Simulation summary

CoAl5(BO3)6 in P21/c by r²SCAN -> heat of formation -2.78 eV per atom
CuAuAs2Te2 in No. 9, (111) surface by r2SCAN+rVV10 -> surface formation energy 0.47 J/m²